Simulation summary

PBEsol gives the (001) Sr2O5I surface (space group C2) (11.3 Å film) an electronic density of states near the Fermi level (within about 0.2 eV) of 0.439 states/eV per atom. r²SCAN predicts that the (110) Ta2AuAl surface (space group P4mm) (8.0 Å film) has an electronic density of states near the Fermi level (within about 0.2 eV) of 0.704 states/eV per atom. r2SCAN+SOC predicts that the (110) InGaAsSb surface (space group P4mm) (8.1 Å film) has an electronic density of states near the Fermi level (within about 0.2 eV) of 0.156 states/eV per atom. mBEEF predicts that the (110) surface of TiIr2In (space group P4/mmm) (8.4 Å film) has an electronic density of states near the Fermi level (within about 0.2 eV) of 0.646 states/eV per atom. HSE06 predicts that the (11-20) Mn3Fe2Co2 surface (space group R-3m) (3.6 Å film) has an electronic density of states near the Fermi level (within about 0.2 eV) of 0.217 states/eV per atom, a near-E_F spin polarization of -12.53 % and a largest atomic spin magnetic moment of 4.053 μB. LDA predicts that the (110) YAlSi surface (space group I41md) (5.7 Å film) has an electronic density of states near the Fermi level (within about 0.2 eV) of 0.510 states/eV per atom. PBEsol gives a slab cut parallel to the (100) plane of ordered Ba0.5Sr0.5Au2 (about 7 Å thick ({11-20} on the underlying hexagonal axes), with Ni for the outermost Au) an electronic density of states near the Fermi level (within about 0.2 eV) of 1.274 states/eV per atom, a near-E_F spin polarization of -53.95 % and a largest atomic spin magnetic moment of 0.422 μB. BEEF-vdW gives a slab cut parallel to the (11-20) plane of YScAu2Ga2 (about 9 Å thick, with Hg for the outermost Au) an electronic density of states near the Fermi level (within about 0.2 eV) of 0.768 states/eV per atom.